[DFT-HSE06] Mg2Cd2SeS3 (space group R3m): calculated least direct gap = 2.21 eV
[DFT-r2SCAN] orthorhombic La-123: width of the hyperbolic range of photon energy = 0.09 eV, chroma C* = 3, lightness L* = 51, redness a* = 2, yellowness b* = -2, least plasma energy over polarisations = 0.51 eV
[DFT-HSE06] Ga3MgGeN5 (space group C2221), temperature: 300: lattice thermal conductivity along c at 300 K by the Boltzmann equation in HSE06 = 94.10 W/(m K)
[DFT-r2SCAN] Zn15CdAg5Cu15Mg4 (space group R-3m): bulk modulus = 111 GPa